zircon-type yttrium arsenate in I41/amd, substitutional Zr impurity at the Y site, optimal growth conditions for forming the defect; r2SCAN with HSE06 band edges; formation energy with Fermi level in mid gap 0.09 eV
orthorhombic RhYB4 in Pbam, neutral Y vacancy, Y-rich limit; r2SCAN; unrelaxed formation energy 4.99 eV; change of net moment 0.0 μB
triclinic Cr7P6O24 (010) in P-1, top layer O (out of CrO3), then CrO2 (out of CrO3) and P; r2SCAN+U; calculated gap at face 0.16 eV
monoclinic antimony(III) phosphate in P21/m, substitutional Sn impurity at the Sb site; HSE06; transition level above valence band (+1/0) 1.75 eV; transition level below conduction band (+1/0) 3.71 eV; transition level above valence band (0/-1) 1.99 eV; transition level below conduction band (0/-1) 3.47 eV
orthorhombic Be2CdSe3 in Fdd2, substitutional In impurity at the Cd site, optimal growth conditions for forming the defect; r2SCAN with HSE06 band edges; formation energy with Fermi level at valence band top (charge +1) -1.28 eV; formation energy with Fermi level at valence band top (charge -1) 3.95 eV
monoclinic gallium(III) oxide, Ga vacancy next to a substitutional Be impurity at the Ga site; HSE06 (remark: Be_Ga–v_Ga can rearrange into a lower defect; the host may rearrange around v_Ga(-2); v_Ga can rearrange into a lower defect); binding energy (positive if they attract) (Be_Ga(-1) + v_Ga(-2) → Be_Ga–v_Ga(-3)) -0.45 eV
Mg2CoCr3S8 in R-3m, (01-12) surface, ending in half a plane of Cr over 2 S, from the bulk band edges; r2SCAN; ionization energy 6.54 eV
tetragonal CdHgTe2 in P-4m2, H in an interstitial position, optimal growth conditions for forming the defect; r2SCAN+rVV10 with HSE06 band edges; formation energy with Fermi level in mid gap 1.43 eV
hexagonal ditantalum nitride in P-31m, N vacancy hopping, path: the easiest; r2SCAN on a learned potential's paths; migration barrier 2.92 eV
NaNb3O8 in Ibam, (011) surface, ending in O over O and 2 O; r2SCAN; calculated gap at face 2.47 eV
trigonal tellurium (10-11) in P3121, top layer Te, then Te and Te, from the bulk band edges; HSE06; electron affinity 4.56 eV; vs experimental value: Te (hexagonal, P3121): electron affinity 4.44 eV
rhombohedral PtCa4O6 (01-12) in R-3c, top layer half a layer of Ca, then O, O, Ca and PtO; r2SCAN; surface energy 1.47 J/m2
Ba2MgSi2O7 in C2/c, Li on Mg's site; r2SCAN with HSE06 band edges (remark: further charges may be stable); zero phonon line (electron capture at charge 0) 4.51 eV; relaxation energy (electron capture at charge 0) 1.47 eV; mean phonon energy (electron capture at charge 0) 68 meV; lower bound on the Huang Rhys factor (electron capture at charge 0) 21.7; classical barrier to nonradiative capture (electron capture at charge 0) 1.57 eV; emission peak if radiative (electron capture at charge 0) 3.04 eV
2H-WS2 in P63/mmc, W on S's site; HSE06; transition level above valence band (+1/0) 0.85 eV; transition level below conduction band (+1/0) 0.81 eV
tetragonal InMg2AgTe4 (101) in I-42m, top layer half a layer of Ag, then Te; r2SCAN+rVV10; outer atoms move out from slab middle (Ag) -1.14 Å
triclinic NbMnF6 (110) in P-1, top layer F, then 2 F; r2SCAN+U; moment within spheres of topmost atoms (Mn) 4.16 μB; moment within spheres of topmost atoms (Nb) 0.42 μB
2H-silver cobalt oxide, substitutional S impurity at the O site, optimal growth conditions for forming the defect; r2SCAN with HSE06 band edges; formation energy with Fermi level at valence band top (charge 0) 3.56 eV
orthorhombic Ga6Fe6Hf (011) in Immm, top layer half a layer of Fe, then 2 Ga; r2SCAN; tensile surface stress averaged over directions 1.5 N/m
polar orthorhombic hafnia in Pca21, substitutional Ta impurity at the Hf site next to a substitutional Sr impurity at the Hf site; r2SCAN (remark: some electrons of Sr_Hf–Ta_Hf(-4) may be the host's own); transition level above valence band (-2/-4) 4.58 eV
Hf2AlN in R-3m, (10-14) surface, ending in Hf over AlN; r2SCAN; work function 3.85 eV
tetragonal Sn2PdMgSr (001) in P4/nmm, top layer Pd, then 2 Sn and, on the other side, top layer Sr, then Sn; r2SCAN; mean surface energy 0.93 J/m²; mean tensile surface stress averaged over directions 0.5 N/m
monoclinic Sc5AsTe5 (20-1) in C2/m, top layer Sc, then 3 Te; r2SCAN+rVV10; work function 3.98 eV
monoclinic HZO in Pc, substitutional Mg impurity at the Hf site next to a substitutional Mg impurity at the Hf site, chemically ordered alloy; PBE0 (remark: the host may rearrange around Mg_Hf–Mg_Hf(0); the host may rearrange around Mg_Hf–Mg_Hf(-2)); transition level above valence band (0/-2) 1.73 eV
hexagonal Fe3Sc2Si (0001) in P63/mmc, top layer half a layer of Si, then Sc; r2SCAN; work function 3.40 eV
monoclinic Hg2Ge2AsP3 in C2, H in an interstitial position; r2SCAN with HSE06 band edges; transition level above valence band (+1/0) 0.49 eV; transition level below conduction band (+1/0) 0.00 eV
rhombohedral AlIn3O6 in R-3, In vacancy; r2SCAN with HSE06 band edges; transition level above valence band (-2/-3) 2.17 eV; transition level below conduction band (-2/-3) 1.17 eV
CaHAsO4·2H2O in Cc; HSE06; calculated layer band gap 6.18 eV
cubic Ca3AsCl3 in Pm-3m, Cl vacancy, optimal growth conditions for forming the defect; r2SCAN+rVV10 with HSE06 band edges; formation energy with Fermi level in mid gap 0.56 eV
tetragonal Sn2BeMgP4 in I-4, H in an interstitial position; HSE06; transition level above valence band (+1/-1) 1.29 eV; transition level below conduction band (+1/-1) 0.59 eV
Ag3Sn0.5Sb0.5 in Pmmn, random alloy; r2SCAN; energy of formation 0.03 eV/atom
4H-silicon carbide in P63mc, substitutional Y impurity at the C site, at (0, 0, 0.19), Wyckoff 2a; r2SCAN with HSE06 band edges (remark: further charges may be stable); unpaired electrons (charge +3) 0.00; unpaired electrons (charge +2) 1; unpaired electrons (charge +1) 0.00; unpaired electrons (charge -1) 0.00
Hf7ZrO16 in P-1, interstitial Zr, in the growth that favours it most; r2SCAN with HSE06 band edges (remark: further charges may be stable); formation energy with Fermi level at valence band top (charge +4) -9.85 eV; formation energy with Fermi level at valence band top (charge +3) -6.90 eV; formation energy with Fermi level at valence band top (charge +2) -3.30 eV; formation energy with Fermi level at valence band top (charge +1) 0.76 eV; formation energy with Fermi level at valence band top (charge 0) 5.14 eV